Calculations on Zr₃TiMnRuO (F4̄3m) (double counting: fixed, bands: pbesol, kelvin: 600) with PBEsol+DMFT at 600 K with a fixed double counting, paramagnetic yield a DMFT-calculated electronic gap of the paramagnet of 0.0 eV, a mass renormalisation factor within DMFT of 1.50, a linear specific-heat coefficient γ (DMFT, per f.u.) of 24.3 mJ/(mol K²), a long-time μ_loc (DMFT) of 1.20 μ_B and a DMFT local moment μ_loc (instantaneous) of 2.48 μ_B.
Calculations on Ni15S32 (R-3) (double counting: fixed, kelvin: 600) with PBEsol+DMFT at 600 K with a fixed double counting, paramagnetic yield a DMFT-calculated electronic gap of the paramagnet of 0.0 eV, a mass renormalisation factor within DMFT of 1.80, a linear specific-heat coefficient γ (DMFT, per f.u.) of 148.0 mJ/(mol K²), a largest persistent on-site moment along one axis in the paramagnetic DMFT solution of 0.50 μ_B and a highest DMFT-calculated instantaneous local moment along the quantization axis of 1.14 μ_B.
With PBEsol+DMFT at 600 K with a fixed double counting, paramagnetic, we obtain for Na₄MgTi₄Te₉ (P3m1) (double counting: fixed, kelvin: 600) a DMFT-calculated electronic gap of the paramagnet of 0.0 eV, a mass renormalisation factor within DMFT of 1.90, a linear specific-heat coefficient γ (DMFT, per f.u.) of 107.9 mJ/(mol K²), a largest persistent on-site moment along one axis in the paramagnetic DMFT solution of 0.80 μ_B and a highest DMFT-calculated instantaneous local moment along the quantization axis of 1.68 μ_B.
Calculations on PdSi2P3 (Imm2) with PBEsol+DMFT at 600 K with a fixed double counting, paramagnetic yield a DMFT-calculated electronic gap of the paramagnet of 0.0 eV, a mass renormalisation factor within DMFT of 1.03, a linear specific-heat coefficient γ (DMFT, per f.u.) of 1.7 mJ/(mol K²), a highest DMFT-calculated instantaneous local moment along the quantization axis of 0.75 μ_B and a largest persistent on-site moment along one axis in the paramagnetic DMFT solution of 0.02 μ_B.